Simulation summary

Formula & System & Functional & Remark & Adsorption energy, negative when adsorption is favourable [eV] \\
\hline
SiMe3Cl adsorbed on α-cristobalite SiO2(101) with 4.9 F per nm² & coverage 0.61 per nm², intact & HSE06-D3//r²SCAN+rVV10 & not checked against measurements & -0.48 \\
HNMe2 adsorbed on bare α-Al2O3(0001) & coverage 0.73 per nm², intact & RPBE-D3//r²SCAN+rVV10 & - & -1.97 \\